{"compound": "glassy InGaZnO4", "system": "O atom (bonded to 2 In, 1 Ga and 1 Zn; 2.83 Å from the defect) at interstitial H (charge -1; as H on metal; nearest metals Zn at 1.7 Å, Zn at 1.7 Å, In at 2.6 Å, Ga at 3.3 Å and Zn at 3.3 Å)", "method": "LAK on r2SCAN geometries", "remark": "such values missed their lab check; a learned potential made the glass; usually not the lowest form at this charge", "quadrupole coupling C_Q of ¹⁷O [MHz]": -2.36}